We ran LDA on Ti4MoGeSi2 in Imm2 (remark: doubtful: it includes the strain energy of another functional's geometry) and found that its energy of formation is -0.5 eV per atom. When tetragonal TiNbCu₈ in P4/m is calculated with MACE-MPA-0 (machine-learned potential), the elastic constant C44 is 64.48 GPa, the Poisson's ratio (Hill average) is 0.363, the longitudinal speed of sound in a polycrystal is 4.971 km/s, the transverse speed of sound in a polycrystal is 2.306 km/s and the elastic Debye temperature is 328.1 K. When triclinic C₄₆H₅₄Si₂ in P1̄ (at 2 gigapascals) is calculated with mBEEF, the mean electron mass is 3.05 electron masses. When CuGe2O5 in P-1 is calculated with revPBE0, the largest spin moment on one atom is 0.763 μB. We ran r²SCAN+rVV10 on hexagonal Mn₃Sn in P6₃/mmc (remark: doubtful) and found that its orbital moment of the most magnetic element is 0.007 μB. We ran r²SCAN on tetragonal V₃Mo₅ in P4/mmm and found that its density of states within about 0.2 eV of the Fermi level is 0.562 states/eV per atom. When C7H5Br2NO2 in P-1 (at 2 GPa) is calculated with DD-RSH-CAM, the theoretical smallest direct gap is 4.975 eV. When rhombohedral Sc₃IrO₆ in R3̄ (-0.5% equibiaxial strain in (0001)) is calculated with r²SCAN, the mean electron mass is 2.51 electron masses. We ran evGW0@r²SCAN on monoclinic Hg₂Be₃Se₃Te₂ in Cm and found that its theoretical smallest direct gap is 1.592 eV. When Cs3Rb2CuBiSb in R3m (at 2 GPa) is calculated with r²SCAN, the hole mass (harmonic mean over directions) is 1.058 m_e. When a nanosheet of Hf₃TiS₈ (-1.5% in-plane biaxial strain) is calculated with HISS, the electron affinity is 5.3 eV. We ran PET-OMat-S (machine-learned potential) on rhombohedral KNbO₃ (+1% equibiaxial strain in (101̄0)) and found that its energy relative to the unstrained cell is 0.474 meV/atom and its mean in-plane stress, positive in tension is 0.863 GPa. When Cd6Zn2Se5Te3 in P3m1 (+0.75% shear strain between [0001] and [1-100]) is calculated with Stillinger-Weber (force field), the energy relative to the unstrained cell is 0.113 meV/atom and the shear stress is 0.171 GPa. We ran r²SCAN+D3(BJ) on monoclinic C₂₈H₁₆N₂ in C2/c (at 4.5 gigapascals) (remark: doubtful: the cell isn't fully relaxed) and found that its theoretical band gap is 1.4 eV. We ran r²SCAN on orthorhombic BeHg₄Se₃S₂ in Imm2 and found that its energy of formation is -0.3 eV per atom. We ran GGA-PBEsol on rhombohedral PbIrF₆ in R3̄ and found that its volume is 16 Å³ per atom. We ran GGA-PBEsol on tetragonal Zr₃Ni₄ in I4/mmm and found that its density of states within about 0.2 eV of the Fermi level is 0.803 states/eV per atom. When antiperovskite Ca3SnO in Pm-3m (-1.5% uniaxial strain along [111]) is calculated with WC (remark: doubtful), the theoretical band gap is 0.0 eV. When Sn4HgSeTe4 in I4mm (+4.5% shear strain between [110] and [001]) is calculated with r²SCAN, the density of states within about 0.2 eV of the Fermi level is 0.256 states/eV per atom, the energy relative to the unstrained cell is -2.617 meV/atom and the shear stress is 0.148 GPa. When rhombohedral BeCd₆S₇ in R3m is calculated with HSE, the density is 4.502 g/cm³, the mean distance to the nearest neighbour is 2.451 Å, the lattice constant a is 4.061 Å, the lattice constant c is 70.36 Å and the mean distance from the Be site to its 4 nearest neighbours is 2.321 Å. We ran r²SCAN on Ni3Te4 in C2/m and found that its volume is 20 Å³ per atom. We ran r²SCAN on tetragonal Hg₂SnGeP₄ in I4̄ and found that its elastic constant C33 is 99.53 GPa, its elastic constant C44 is 49.13 GPa, its Poisson's ratio (Hill average) is 0.279, its longitudinal speed of sound in a polycrystal is 4.364 km/s, its transverse speed of sound in a polycrystal is 2.417 km/s and its elastic Debye temperature is 278.3 K. We ran SevenNet-0 (machine-learned potential) on rhombohedral CaYB₂Se₆ in R3̄ and found that its energy of formation is -0.9 eV per atom. We ran HSE on Li2CuPS4 in I-42m and found that its mean electron mass is 0.54 electron masses.